DFT results

LiBC₄N₄ in #215; HSE06; formation energy: 0.01 eV per atom
Er₂NiSn₆ in #65, (130) surface plane, without spin polarization; r2SCAN; surface energy σ: 0.85 J/m^2
LiSiB in F-43m; r2SCAN+rVV10; formation energy: -0.19 eV per atom
BiCdO₃ in #146; r2SCAN, quasi-harmonic to first order; mean linear thermal expansion coefficient at 300 K from r2SCAN: 8.3 ×10⁻⁶ K⁻¹; mean αL (r²SCAN, 300–1000 K): 9.5 ×10⁻⁶ K⁻¹; Grüneisen γ (300 K, r²SCAN): 1.11; (∂P/∂T)_V at 300 K (r2SCAN): 2.70 MPa/K
CrRu₃ in #194; r2SCAN, from the Fermi surface; average Drude plasma frequency: 5.02 eV
GaAl₄Sb₅ in #44; Boltzmann equation in r2SCAN+rVV10; wave-like tunneling fraction of the lattice thermal conductivity at 300 K from the Boltzmann transport equation with r2SCAN: 0.00 %; anisotropy factor κ_lat(max)/κ_lat(min) at T = 300 K from the BTE with the r2SCAN meta-GGA: 1.28; minimum principal component of κph(300 K) from the BTE at the r²SCAN level: 32.62 W m⁻¹ K⁻¹; average frequency-normalised phonon linewidth at 300 K (Boltzmann transport, r2SCAN): 0.30 %; Tr(κL)/3 at 300 K from DFT (r2SCAN) and the Boltzmann transport equation: 37.02 W m⁻¹ K⁻¹
Ca3Bi2V3O14 in P-1; r2SCAN; formation energy: -2.52 eV per atom
Hf₅Si₃N in #193; r2SCAN; mass density: 11.30 g/cc; energy above the convex hull of competing phases: -15 meV per atom; cohesive energy: 6.72 eV per atom; total density of states (TDOS) at EF: 0.30 per eV per atom
Ta₂BN in #63; r2SCAN; magnetic moment: 0.00 μB per atom
Pd₂CuBe in #123; r2SCAN; mass density: 9.74 g/cc; energy above the convex hull of competing phases: -13 meV per atom; cohesive energy: 4.37 eV per atom; total density of states (TDOS) at EF: 0.22 per eV per atom
Cs₂VF₆ in #63; r2SCAN+U; average volume per atom: 18.3 Å³/atom
olivine-type Mg₂SiSe₄; HSE06, of the electrons alone, at long wavelengths; birefringence magnitude: 0.119; index of refraction (n): 2.329
orthorhombic VO(SO₄); r2SCAN+U; formation energy: -1.93 eV per atom; vs lab value: VO(SO4) (phase not stated): formation enthalpy -1309 kJ/mol (298 K)
wolframite-type MgWO4 in P2/c; r2SCAN; shear modulus: 67 GPa; modulus of elasticity: 175 GPa
Sc₅Se₃ in #62; r2SCAN, with independent particles; thin-film extinction coefficient (k) at λ = 365 nm: 1.66; film RI at 365 nm: 1.76
CuIn₃Se₅ in #1; HSE06; theoretical minimum direct band gap: 1.18 eV
Ag₆ZnSn in #38; r2SCAN; bulk modulus: 94 GPa
CaV₂O₄ in #62; r2SCAN; shear modulus: 102 GPa; modulus of elasticity: 258 GPa
Mg₂CdZnSe₄ in #121; HSE06; theoretical Eg: 2.65 eV
Li2MgGeTe4 in I-4; HSEsol, of the electrons alone, at long wavelengths; birefringence magnitude: 0.090; index of refraction (n): 2.431
AlSiTe in #166; Boltzmann equation in r2SCAN+D4; wave-like tunneling fraction of the lattice thermal conductivity at 300 K from the Boltzmann transport equation with r2SCAN: 0.21 %; Tr(κL)/3 at 300 K from DFT (r2SCAN) and the Boltzmann transport equation: 21.83 W m⁻¹ K⁻¹; r2SCAN+vdW average phonon linewidth-to-frequency ratio at 300 K: 0.5 %; minimum principal component of κph(300 K) from the BTE at the r²SCAN level: 1.86 W m⁻¹ K⁻¹; r2SCAN+rVV10 anisotropy ratio (max/min) of the lattice thermal conductivity at 300 K: 17.1
Gd3CdAlS7 in P63, temperature: 300; HSE06; 4ph share of the total scattering rate of heat-carrying phonons at 300 K (HSE06 phonon BTE): 5.8 %; phonon mean free path at which the normalized cumulative κL reaches 0.5 (BTE with HSE06, T = 300 K): 36.1 nm
Hf₂ZrO in #9, (010) surface plane; r2SCAN; vacuum work function: 3.67 eV
Cr₂Mn₃Ga in #123; r2SCAN, for the best-conducting or the mean polarisation (remark: above a zero of ε1 at 1.26 eV that is too damped to count); lowest plasmon energy for the most conductive or the average polarisation: 15.16 eV